First-principles data

We ran PBEsol on a two-dimensional crystal of Ge1 S1 Se1 Sn1 and found that its energy of mixing from Sn2SSe and Ge2SSe as such sheets is 1.218 meV/atom.